Computed values

Task: estimate the rev-vdW-DF2 result for the neutral V_Mo defect (site 1 of 4) in Mo4S2SeTe5 (space group #156) (36-atom simulation cell, with respect to the elemental phases).
Answer: defect formation enthalpy ΔHf 3.45 eV